LiBaB9O15 [No. 161] by r2SCAN shifted to the HSE06 gap → long-wavelength limit of the optical refractive index n∞ 1.54, high-frequency dielectric constant ε∞ 2.38, refractive index n (λ = 589 nm) 1.55, long-wavelength birefringence 0.003, birefringence Δn at 589 nm 0.003, Abbe coefficient 83
Rb2Li2PaSe4 [No. 12] by r2SCAN+rVV10 shifted to the HSE06 gap → long-wavelength limit of the optical refractive index n∞ 2.09, high-frequency dielectric constant ε∞ 4.38, refractive index n (λ = 589 nm) 2.18, long-wavelength birefringence 0.087, birefringence Δn at 589 nm 0.105, photon energy at which the direct absorption coefficient reaches 1 μm⁻¹ 2.67 eV
YMoB4 [No. 55] by r2SCAN shifted to the HSE06 gap → long-wavelength limit of the optical refractive index n∞ 5.32, high-frequency dielectric constant ε∞ 28.3, refractive index n (λ = 589 nm) 3.88, long-wavelength birefringence 0.455, birefringence Δn at 589 nm 0.331, photon energy at which the direct absorption coefficient reaches 1 μm⁻¹ 0.67 eV
La3FeAlS7 [No. 173] by r2SCAN shifted to the HSE06 gap → long-wavelength limit of the optical refractive index n∞ 2.34, high-frequency dielectric constant ε∞ 5.49, refractive index n (λ = 589 nm) 2.43, long-wavelength birefringence 0.017, birefringence Δn at 589 nm 0.021, Abbe coefficient 20
Y2SiI2 [No. 164] by r2SCAN+rVV10 shifted to the HSE06 gap → long-wavelength limit of the optical refractive index n∞ 3.40, high-frequency dielectric constant ε∞ 11.5, refractive index n (λ = 589 nm) 2.28, long-wavelength birefringence 0.884, birefringence Δn at 589 nm 1.406, photon energy at which the direct absorption coefficient reaches 1 μm⁻¹ 0.88 eV
C30H12F6N2O2S4 [P-1] by r2SCAN+rVV10 shifted to the HSE06 gap → long-wavelength limit of the optical refractive index n∞ 2.11, high-frequency dielectric constant ε∞ 4.44, long-wavelength birefringence 1.017, birefringence Δn at 589 nm 4.706, photon energy at which the direct absorption coefficient reaches 1 μm⁻¹ 2.06 eV, calculated optical absorption onset relative to Eg 0.32 eV
RbH2ICl8 [P-1] by r2SCAN shifted to the HSE06 gap with spin–orbit coupling → long-wavelength limit of the optical refractive index n∞ 2.02, high-frequency dielectric constant ε∞ 4.07, refractive index n (λ = 589 nm) 2.20, long-wavelength birefringence 0.054, birefringence Δn at 589 nm 0.067, Abbe coefficient 5.0
Ca3(BO3)P [No. 194] by r2SCAN shifted to the HSE06 gap → long-wavelength limit of the optical refractive index n∞ 2.16, high-frequency dielectric constant ε∞ 4.67, refractive index n (λ = 589 nm) 2.31, long-wavelength birefringence 0.109, birefringence Δn at 589 nm 0.164, Abbe coefficient 9.8
Bi7ScTi6O24 [No. 1] by r2SCAN shifted to the HSE06 gap → long-wavelength limit of the optical refractive index n∞ 2.35, high-frequency dielectric constant ε∞ 5.51, refractive index n (λ = 589 nm) 2.43, long-wavelength birefringence 0.047, birefringence Δn at 589 nm 0.055, Abbe coefficient 23
C14H19NO [No. 4] by r2SCAN+rVV10 shifted to the HSE06 gap → long-wavelength limit of the optical refractive index n∞ 1.68, high-frequency dielectric constant ε∞ 2.81, refractive index n (λ = 589 nm) 1.70, long-wavelength birefringence 0.115, birefringence Δn at 589 nm 0.129, Abbe coefficient 34
LiHg2IO6 [No. 148] by r2SCAN shifted to the HSE06 gap → long-wavelength limit of the optical refractive index n∞ 2.12, high-frequency dielectric constant ε∞ 4.49, refractive index n (λ = 589 nm) 2.20, long-wavelength birefringence 0.098, birefringence Δn at 589 nm 0.115, photon energy at which the direct absorption coefficient reaches 1 μm⁻¹ 3.25 eV
SiSe2 [No. 14] by r2SCAN+rVV10 shifted to the HSE06 gap → long-wavelength limit of the optical refractive index n∞ 2.35, high-frequency dielectric constant ε∞ 5.52, refractive index n (λ = 589 nm) 2.46, long-wavelength birefringence 0.139, birefringence Δn at 589 nm 0.158, Abbe coefficient 16
AgAuCr2Se4 [No. 187] by r2SCAN shifted to the HSE06 gap → long-wavelength limit of the optical refractive index n∞ 3.00, high-frequency dielectric constant ε∞ 8.99, refractive index n (λ = 589 nm) 3.73, long-wavelength birefringence 0.185, birefringence Δn at 589 nm 0.062, photon energy at which the direct absorption coefficient reaches 1 μm⁻¹ 1.96 eV
Ba11InAs9 [No. 45] by r2SCAN+rVV10 shifted to the HSE06 gap → long-wavelength limit of the optical refractive index n∞ 3.08, high-frequency dielectric constant ε∞ 9.50, refractive index n (λ = 589 nm) 3.92, long-wavelength birefringence 0.011, birefringence Δn at 589 nm 0.435, photon energy at which the direct absorption coefficient reaches 1 μm⁻¹ 1.62 eV
Eu2GeB2O8 [No. 60] by r2SCAN shifted to the HSE06 gap → long-wavelength limit of the optical refractive index n∞ 1.89, high-frequency dielectric constant ε∞ 3.56, refractive index n (λ = 589 nm) 1.95, long-wavelength birefringence 0.103, birefringence Δn at 589 nm 0.129, Abbe coefficient 14
CsCuBr3 [No. 20] by r2SCAN+rVV10 shifted to the HSE06 gap → long-wavelength limit of the optical refractive index n∞ 2.38, high-frequency dielectric constant ε∞ 5.65, refractive index n (λ = 589 nm) 3.29, long-wavelength birefringence 0.409, birefringence Δn at 589 nm 0.377, photon energy at which the direct absorption coefficient reaches 1 μm⁻¹ 1.83 eV